Relaxed structures from a DFT study of interstitial Zn at the 90° Shockley partial in Si (Fd-3m)

They can include metastable forms and reference structures, such as a clean host or a free molecule. Learned potentials proposed many of the starting structures, and made any amorphous part.

The defect in the dipole's cell (Si576Zn, charge +1, net moment 1 μB), relaxed in r2SCAN:
577
Lattice="18.8433 -18.9121 -0.0004 21.0148 18.9121 -0.0003 0 0 15.3992" pbc="T T T"
Si 23.084 -12.99 0.046
Si 18.676 -12.2 0.043
Si 25.256 -12.157 0.035
Si 11.934 -9.837 0.039
Si 18.64 -9.841 -0.001
Si 14.175 -9.043 0.003
Si 26.252 9.067 0.001
Si 15.17 12.167 0.036
Si 21.753 12.213 0.042
Si 17.343 12.997 0.046
Si 21.01 -16.151 0.108
Si 16.566 -15.348 0.101
Si 16.461 -12.988 0.054
Si 7.472 -6.634 0.059
Si 9.707 -5.778 0.051
Si 9.696 -3.363 0.07
Si 31.779 -2.89 0.131
Si 5.066 -2.744 0.113
Si 35.373 2.753 0.12
Si 8.647 2.899 0.128
Si 30.784 3.339 0.149
Si 4.342 3.57 0.105
Si 30.74 5.82 0.073
Si 32.975 6.675 0.054
Si 28.484 9.883 0.051
Si 23.968 13.001 0.052
Si 17.247 15.348 0.106
Si 23.871 15.361 0.098
Si 19.422 16.16 0.108
Si 37.951 -0.395 0.201
Si 2.482 0.404 0.201
Si 4.739 -0.389 0.266
Si 35.693 0.397 0.269
Si 31.335 -0.612 0.547
Si 9.089 0.621 0.534
Si 29.062 -0.62 1.424
Si 11.359 0.63 1.422
Si 15.741 -0.395 1.686
Si 22.41 -0.388 1.747
Si 18.002 0.395 1.748
Si 24.673 0.402 1.686
Si 26.37 -5.926 1.838
Si 26.43 -3.587 1.798
Si 13.148 -3.47 1.823
Si 19.898 -3.541 1.822
Si 28.646 -2.903 1.782
Si 15.448 -2.74 1.816
Si 22.134 -2.737 1.81
Si 18.277 2.744 1.811
Si 24.963 2.747 1.815
Si 11.774 2.912 1.782
Si 27.261 3.491 1.838
Si 13.988 3.597 1.798
Si 20.511 3.551 1.825
Si 14.052 5.935 1.838
Si 15.298 -9.834 1.933
Si 21.948 -9.843 1.917
Si 28.52 -9.797 1.861
Si 17.53 -9.052 1.918
Si 24.144 -9.037 1.904
Si 30.739 -6.789 1.857
Si 17.56 -6.689 1.874
Si 24.164 -6.694 1.861
Si 13.086 -5.85 1.88
Si 19.793 -5.9 1.864
Si 20.627 5.909 1.862
Si 27.335 5.868 1.882
Si 16.257 6.703 1.861
Si 22.86 6.703 1.874
Si 9.686 6.799 1.857
Si 16.281 9.047 1.904
Si 22.896 9.066 1.917
Si 11.904 9.808 1.861
Si 18.477 9.853 1.916
Si 25.127 9.852 1.933
Si 17.702 -16.143 2.035
Si 19.897 -15.347 2.025
Si 13.102 -13.013 1.993
Si 19.789 -12.992 1.975
Si 15.327 -12.205 1.973
Si 21.986 -12.197 1.964
Si 10.817 -9.018 1.964
Si 10.828 -6.613 1.963
Si 32.918 -5.985 1.966
Si 6.315 -5.876 1.99
Si 32.861 -3.653 2.043
Si 6.244 -3.505 2.026
Si 34.993 -2.769 2.042
Si 8.465 -2.644 2.032
Si 5.439 2.771 2.04
Si 34.217 3.529 2.038
Si 7.567 3.662 2.041
Si 7.508 5.993 1.967
Si 29.588 6.639 1.975
Si 29.612 9.045 1.963
Si 18.442 12.206 1.965
Si 25.105 12.223 1.971
Si 20.639 13.003 1.974
Si 20.536 15.358 2.025
Si 22.732 16.153 2.031
Si 1.413 -0.399 2.119
Si 39.019 0.409 2.12
Si 32.022 2.629 2.111
Si 34.635 -0.424 2.219
Si 5.805 0.424 2.215
Si 8.085 -0.307 2.395
Si 32.355 0.29 2.414
Si 12.372 -0.302 3.417
Si 28.045 0.311 3.416
Si 25.751 -0.398 3.586
Si 14.665 0.406 3.586
Si 29.65 -3.75 3.733
Si 16.551 -3.538 3.746
Si 23.201 -3.53 3.738
Si 18.812 -2.751 3.743
Si 25.423 -2.741 3.714
Si 12.024 -2.644 3.74
Si 19.079 -0.4 3.678
Si 21.335 0.408 3.678
Si 14.993 2.75 3.715
Si 28.4 2.651 3.742
Si 21.604 2.758 3.742
Si 17.214 3.54 3.739
Si 23.865 3.549 3.747
Si 10.772 3.759 3.732
Si 18.641 -9.84 3.849
Si 25.226 -9.824 3.834
Si 20.855 -9.047 3.836
Si 27.422 -9.05 3.788
Si 14.199 -6.664 3.809
Si 20.885 -6.689 3.793
Si 27.424 -6.73 3.768
Si 29.644 -6.055 3.769
Si 16.453 -5.9 3.794
Si 23.099 -5.887 3.781
Si 17.322 5.896 3.781
Si 23.967 5.911 3.792
Si 10.779 6.064 3.77
Si 12.998 6.74 3.768
Si 19.536 6.7 3.792
Si 26.221 6.681 3.811
Si 13.001 9.06 3.788
Si 19.57 9.058 3.836
Si 15.198 9.833 3.834
Si 21.784 9.853 3.847
Si 16.462 -12.987 3.904
Si 23.084 -12.99 3.895
Si 18.676 -12.199 3.893
Si 25.256 -12.157 3.885
Si 11.933 -9.844 3.887
Si 14.172 -9.044 3.852
Si 7.475 -6.649 3.905
Si 9.706 -5.782 3.9
Si 9.695 -3.367 3.92
Si 30.729 3.382 3.939
Si 30.725 5.798 3.902
Si 32.954 6.669 3.907
Si 26.254 9.061 3.851
Si 28.492 9.864 3.887
Si 15.17 12.166 3.886
Si 21.753 12.212 3.892
Si 17.343 12.998 3.896
Si 23.968 13.001 3.902
Si 23.871 15.36 3.948
Si 21.011 -16.15 3.958
Si 16.57 -15.346 3.954
Si 31.778 -2.897 3.982
Si 5.066 -2.743 3.964
Si 35.378 2.756 3.977
Si 8.646 2.899 3.978
Si 4.343 3.57 3.955
Si 17.246 15.35 3.958
Si 19.421 16.16 3.959
Si 4.739 -0.388 4.116
Si 37.951 -0.395 4.052
Si 2.482 0.405 4.051
Si 35.695 0.399 4.12
Si 31.334 -0.622 4.397
Si 9.089 0.621 4.385
Si 29.061 -0.623 5.27
Si 11.358 0.63 5.272
Si 15.741 -0.395 5.535
Si 24.674 0.404 5.534
Si 26.43 -3.588 5.647
Si 28.645 -2.904 5.631
Si 22.412 -0.387 5.596
Si 18.003 0.395 5.596
Si 11.773 2.911 5.631
Si 13.987 3.597 5.647
Si 28.52 -9.797 5.711
Si 30.738 -6.789 5.706
Si 17.56 -6.69 5.724
Si 24.164 -6.694 5.711
Si 13.086 -5.851 5.729
Si 19.793 -5.899 5.713
Si 26.37 -5.926 5.688
Si 13.148 -3.471 5.672
Si 19.899 -3.541 5.671
Si 15.448 -2.74 5.665
Si 22.135 -2.736 5.659
Si 18.281 2.744 5.658
Si 24.97 2.749 5.663
Si 27.271 3.484 5.671
Si 20.516 3.55 5.669
Si 14.052 5.935 5.688
Si 20.628 5.909 5.711
Si 27.339 5.863 5.727
Si 16.257 6.703 5.71
Si 22.86 6.702 5.721
Si 9.686 6.799 5.707
Si 11.904 9.807 5.711
Si 13.097 -13.015 5.836
Si 19.79 -12.992 5.824
Si 15.323 -12.206 5.822
Si 21.987 -12.196 5.814
Si 15.297 -9.836 5.781
Si 21.948 -9.843 5.766
Si 17.529 -9.052 5.768
Si 10.815 -9.02 5.811
Si 24.144 -9.037 5.754
Si 10.828 -6.615 5.812
Si 32.918 -5.987 5.817
Si 6.316 -5.881 5.834
Si 7.508 5.994 5.816
Si 29.595 6.634 5.81
Si 16.281 9.047 5.754
Si 29.611 9.039 5.81
Si 22.896 9.065 5.766
Si 18.476 9.853 5.766
Si 25.127 9.851 5.78
Si 18.442 12.206 5.814
Si 25.106 12.222 5.82
Si 20.639 13.003 5.823
Si 17.706 -16.142 5.885
Si 19.9 -15.347 5.876
Si 32.861 -3.656 5.893
Si 6.244 -3.509 5.874
Si 34.989 -2.762 5.891
Si 8.465 -2.645 5.881
Si 31.967 2.655 5.89
Si 5.439 2.771 5.89
Si 34.187 3.525 5.879
Si 7.567 3.663 5.891
Si 20.536 15.358 5.875
Si 22.732 16.153 5.881
Si 1.413 -0.399 5.97
Si 39.021 0.41 5.97
Si 34.624 -0.415 6.067
Si 5.806 0.425 6.064
Si 8.085 -0.308 6.244
Si 32.343 0.317 6.249
Si 12.372 -0.302 7.266
Si 28.045 0.309 7.264
Si 25.75 -0.399 7.433
Si 14.666 0.406 7.435
Si 19.079 -0.4 7.527
Si 21.334 0.408 7.525
Si 27.422 -9.05 7.638
Si 20.884 -6.689 7.643
Si 27.425 -6.73 7.617
Si 29.644 -6.055 7.619
Si 16.453 -5.9 7.643
Si 23.099 -5.887 7.631
Si 29.65 -3.75 7.581
Si 16.55 -3.538 7.596
Si 23.2 -3.531 7.588
Si 18.812 -2.751 7.592
Si 25.423 -2.742 7.564
Si 12.024 -2.644 7.589
Si 28.397 2.65 7.586
Si 14.993 2.75 7.563
Si 21.601 2.758 7.589
Si 17.214 3.54 7.585
Si 23.862 3.549 7.589
Si 10.772 3.759 7.582
Si 17.321 5.896 7.63
Si 23.967 5.911 7.64
Si 10.779 6.064 7.62
Si 12.998 6.74 7.617
Si 19.536 6.7 7.64
Si 13.001 9.06 7.638
Si 23.084 -12.99 7.745
Si 18.676 -12.199 7.743
Si 25.256 -12.157 7.735
Si 11.933 -9.844 7.734
Si 18.64 -9.84 7.698
Si 25.226 -9.824 7.684
Si 14.172 -9.044 7.701
Si 20.855 -9.047 7.686
Si 14.199 -6.664 7.658
Si 9.705 -5.782 7.748
Si 30.724 5.8 7.744
Si 26.22 6.681 7.651
Si 19.57 9.058 7.685
Si 26.254 9.061 7.699
Si 15.198 9.833 7.684
Si 21.784 9.853 7.696
Si 28.491 9.867 7.73
Si 15.17 12.166 7.736
Si 21.753 12.212 7.742
Si 17.343 12.999 7.745
Si 21.011 -16.15 7.809
Si 16.565 -15.347 7.798
Si 16.461 -12.988 7.751
Si 7.474 -6.647 7.752
Si 9.695 -3.366 7.769
Si 31.778 -2.892 7.828
Si 5.066 -2.743 7.811
Si 35.371 2.756 7.811
Si 8.646 2.899 7.828
Si 30.724 3.384 7.766
Si 4.343 3.57 7.805
Si 32.953 6.669 7.752
Si 23.968 13.001 7.751
Si 17.245 15.352 7.804
Si 23.871 15.36 7.797
Si 19.42 16.161 7.807
Si 37.95 -0.394 7.9
Si 2.482 0.405 7.901
Si 4.739 -0.388 7.965
Si 35.693 0.401 7.966
Si 31.336 -0.614 8.235
Si 9.089 0.621 8.234
Si 29.063 -0.625 9.114
Si 11.359 0.63 9.121
Si 15.74 -0.395 9.384
Si 22.408 -0.388 9.444
Si 18.002 0.395 9.445
Si 24.67 0.401 9.381
Si 26.369 -5.926 9.537
Si 26.43 -3.588 9.497
Si 13.148 -3.47 9.521
Si 19.898 -3.541 9.52
Si 28.646 -2.905 9.481
Si 15.448 -2.74 9.514
Si 22.133 -2.737 9.509
Si 18.276 2.744 9.506
Si 24.96 2.747 9.507
Si 11.774 2.912 9.481
Si 27.256 3.485 9.506
Si 13.989 3.597 9.497
Si 20.51 3.551 9.514
Si 14.052 5.935 9.538
Si 15.297 -9.835 9.63
Si 21.947 -9.843 9.616
Si 28.52 -9.797 9.56
Si 17.529 -9.052 9.617
Si 24.143 -9.038 9.604
Si 30.739 -6.788 9.556
Si 17.56 -6.69 9.573
Si 24.163 -6.694 9.561
Si 19.793 -5.9 9.563
Si 13.086 -5.85 9.578
Si 20.626 5.909 9.561
Si 27.335 5.864 9.569
Si 29.587 6.646 9.641
Si 16.257 6.703 9.56
Si 22.858 6.703 9.568
Si 9.686 6.799 9.556
Si 16.281 9.047 9.604
Si 22.895 9.066 9.616
Si 11.904 9.808 9.561
Si 18.476 9.853 9.615
Si 25.126 9.851 9.627
Si 17.699 -16.143 9.732
Si 19.895 -15.348 9.725
Si 13.1 -13.013 9.679
Si 19.789 -12.992 9.673
Si 15.326 -12.205 9.67
Si 21.986 -12.197 9.664
Si 10.817 -9.017 9.658
Si 10.828 -6.613 9.66
Si 32.918 -5.984 9.666
Si 6.315 -5.875 9.68
Si 32.86 -3.653 9.74
Si 6.244 -3.505 9.722
Si 34.99 -2.764 9.74
Si 8.465 -2.644 9.73
Si 31.994 2.638 9.69
Si 5.44 2.771 9.74
Si 34.201 3.528 9.724
Si 7.568 3.662 9.741
Si 7.508 5.994 9.666
Si 29.61 9.049 9.655
Si 18.442 12.207 9.663
Si 25.105 12.223 9.67
Si 20.639 13.003 9.673
Si 20.535 15.359 9.724
Si 22.732 16.153 9.73
Si 1.412 -0.399 9.819
Si 39.019 0.409 9.819
Si 34.629 -0.416 9.914
Si 5.805 0.424 9.914
Si 8.085 -0.307 10.094
Si 32.349 0.306 10.094
Si 12.373 -0.301 11.116
Si 28.034 0.289 11.108
Si 25.737 -0.408 11.282
Si 14.667 0.407 11.285
Si 29.652 -3.749 11.431
Si 16.55 -3.537 11.445
Si 23.195 -3.535 11.438
Si 18.811 -2.751 11.441
Si 25.417 -2.749 11.414
Si 12.025 -2.642 11.439
Si 19.076 -0.4 11.376
Si 21.33 0.406 11.374
Si 28.37 2.63 11.415
Si 14.994 2.75 11.414
Si 21.588 2.758 11.436
Si 17.216 3.54 11.437
Si 23.841 3.552 11.425
Si 10.773 3.759 11.432
Si 18.639 -9.841 11.547
Si 25.226 -9.824 11.533
Si 20.854 -9.049 11.536
Si 27.422 -9.049 11.488
Si 14.2 -6.66 11.507
Si 20.882 -6.692 11.492
Si 27.425 -6.729 11.467
Si 29.645 -6.054 11.469
Si 16.455 -5.899 11.493
Si 23.097 -5.89 11.481
Si 17.321 5.896 11.48
Si 23.961 5.913 11.49
Si 10.779 6.064 11.469
Si 12.998 6.74 11.467
Si 19.536 6.7 11.491
Si 26.215 6.684 11.487
Si 13.001 9.06 11.488
Si 19.57 9.058 11.535
Si 15.198 9.834 11.534
Si 21.783 9.853 11.546
Si 16.563 -15.348 11.65
Si 16.461 -12.989 11.601
Si 23.084 -12.99 11.595
Si 18.675 -12.201 11.592
Si 25.256 -12.157 11.585
Si 11.936 -9.833 11.582
Si 14.176 -9.04 11.551
Si 7.472 -6.635 11.6
Si 9.707 -5.778 11.597
Si 9.696 -3.363 11.618
Si 30.75 3.365 11.582
Si 30.739 5.836 11.567
Si 32.974 6.682 11.602
Si 26.251 9.066 11.55
Si 28.484 9.883 11.567
Si 15.17 12.168 11.586
Si 21.753 12.213 11.591
Si 17.343 12.998 11.595
Si 23.968 13.001 11.6
Si 23.871 15.361 11.647
Si 21.009 -16.151 11.657
Si 31.779 -2.89 11.678
Si 5.066 -2.744 11.661
Si 35.368 2.753 11.665
Si 8.647 2.899 11.678
Si 4.342 3.57 11.654
Si 17.246 15.35 11.654
Si 19.421 16.16 11.657
Si 4.739 -0.389 11.815
Si 37.95 -0.395 11.751
Si 2.482 0.404 11.75
Si 35.692 0.398 11.817
Si 31.337 -0.611 12.085
Si 9.089 0.621 12.084
Si 29.065 -0.627 12.961
Si 11.359 0.63 12.971
Si 15.742 -0.393 13.235
Si 24.652 0.376 13.232
Si 26.43 -3.589 13.347
Si 28.646 -2.907 13.331
Si 22.393 -0.4 13.295
Si 18.004 0.396 13.296
Si 11.775 2.911 13.331
Si 13.989 3.597 13.347
Si 28.52 -9.797 13.41
Si 30.739 -6.788 13.406
Si 17.558 -6.692 13.423
Si 24.163 -6.694 13.411
Si 19.79 -5.904 13.413
Si 26.37 -5.927 13.388
Si 13.092 -5.843 13.429
Si 13.151 -3.464 13.372
Si 19.892 -3.546 13.371
Si 15.45 -2.737 13.365
Si 22.126 -2.746 13.359
Si 18.279 2.745 13.359
Si 24.869 2.718 13.36
Si 27.175 3.444 13.36
Si 20.514 3.552 13.37
Si 14.052 5.935 13.388
Si 20.626 5.91 13.411
Si 27.311 5.881 13.423
Si 16.257 6.703 13.41
Si 22.858 6.704 13.421
Si 9.686 6.799 13.406
Si 11.904 9.808 13.411
Si 13.104 -13.015 13.533
Si 19.789 -12.993 13.524
Si 15.329 -12.205 13.521
Si 21.986 -12.197 13.514
Si 15.297 -9.835 13.481
Si 21.947 -9.843 13.466
Si 17.528 -9.054 13.468
Si 10.836 -8.997 13.511
Si 24.143 -9.038 13.454
Si 10.834 -6.598 13.512
Si 32.917 -5.983 13.516
Si 6.315 -5.878 13.534
Si 7.508 5.993 13.516
Si 29.603 6.733 13.5
Si 16.281 9.047 13.454
Si 22.895 9.067 13.466
Si 29.611 9.139 13.51
Si 18.477 9.853 13.465
Si 25.125 9.853 13.48
Si 18.442 12.206 13.513
Si 25.105 12.224 13.52
Si 20.639 13.003 13.523
Si 17.701 -16.143 13.582
Si 19.896 -15.348 13.574
Si 32.86 -3.651 13.591
Si 6.244 -3.506 13.574
Si 34.993 -2.767 13.59
Si 8.466 -2.644 13.581
Si 31.994 2.633 13.595
Si 5.439 2.77 13.59
Si 34.203 3.526 13.581
Si 7.567 3.662 13.59
Zn 29.535 4.247 13.577
Si 20.536 15.359 13.574
Si 22.732 16.153 13.58
Si 1.413 -0.399 13.669
Si 39.019 0.409 13.669
Si 34.633 -0.422 13.766
Si 5.805 0.424 13.764
Si 8.085 -0.308 13.944
Si 32.349 0.295 13.954
Si 12.373 -0.301 14.966
Si 28.041 0.283 14.954
Si 25.741 -0.403 15.134
Si 14.667 0.407 15.136
Si 19.076 -0.401 15.228
Si 21.331 0.405 15.229
Si 27.423 -9.049 15.338
Si 20.883 -6.69 15.343
Si 27.425 -6.729 15.317
Si 29.645 -6.054 15.319
Si 16.454 -5.9 15.344
Si 23.098 -5.889 15.331
Si 29.651 -3.749 15.283
Si 16.55 -3.537 15.296
Si 23.197 -3.533 15.288
Si 18.81 -2.752 15.293
Si 25.421 -2.746 15.263
Si 12.025 -2.642 15.289
Si 28.374 2.62 15.318
Si 14.994 2.75 15.264
Si 21.589 2.757 15.295
Si 17.216 3.54 15.288
Si 23.843 3.551 15.309
Si 10.773 3.759 15.282
Si 17.322 5.896 15.33
Si 23.963 5.913 15.34
Si 10.779 6.064 15.319
Si 12.998 6.74 15.317
Si 19.536 6.7 15.342
Si 13.002 9.06 15.338
Si 25.226 -9.824 15.383
Si 20.855 -9.048 15.386
Si 14.199 -6.662 15.359
Si 26.217 6.685 15.368
Si 19.569 9.058 15.385
Si 15.198 9.834 15.383
Si 21.784 9.853 15.397
